Calculated properties

With r²SCAN, we obtain for Sc3PbO (space group Pm-3m) an enthalpy of formation of -1.49 eV/atom.
With r²SCAN, we obtain for La2Ir3Ge (space group R-3m) an enthalpy of formation of -0.80 eV/atom.
Calculations on Bi2Pd (space group P-3m1) with r²SCAN yield an enthalpy of formation of -0.14 eV/atom.
With r2SCAN+rVV10, we obtain for Ba2P (space group P-3m1) an enthalpy of formation of -1.02 eV/atom.